Simulation summary

* La3Y3Zn3AlTl2 (Imm2): r2SCAN (remark: without LO-TO splitting) highest-frequency Γ mode without LO–TO splitting 235 cm⁻¹
* monoclinic Li2HgSiS3Se (Cm): PBEsol Debye temperature from elastic wave velocities 247.7 K